Zr on Si's site next to interstitial O in α-quartz SiO2 (P3221) (charge +2, spin 1, about C1 symmetry, nucleus: O with 1 O at 1.22 Å and 1 Si at 1.91 Å, 1.22 Å from the atom with the most spin) was studied in r²SCAN on HSE06 geometries (remark: in a test radical the isotropic part was over 25% off the all-electron value), where its isotropic hyperfine interaction with the oxygen-17 nucleus equals -58.0 MHz and its A_dip(¹⁷O) (A∥ = A_iso + 2A_dip) equals 33.1 MHz.

interstitial H in amorphous InGaZnO4 of low density (5.53 g/cm³) (168-atom sample no. 4, Fermi level at the conduction band minimum, against ½H2) was studied in hybrid DFT (HSE06) (remark: a learned potential made the glass; the activation energy is too high, to judge by measurements; corrected for the glass's own relaxation), where its sum of the lowest formation energy and the long-range migration barrier, charge +1 equals 0.32 eV.